* Y2C3N6 (C2/m), Se substituting for N (site 3 of 3), 1 in 18: DFT (PBEsol) (remark: doubtful) calculated maximum bandgap in the neighbourhood of the Fermi energy 0.867 eV
* orthorhombic Ni3CuAl2 (Cmmm, orthorhombic), neutral V_Ni defect (next to 6 Al, 2 Cu and 4 Ni), 36 atoms per supercell: vdW-DF2 electronic density of states near the Fermi level (within about 0.4 eV) 0.458 states/eV per atom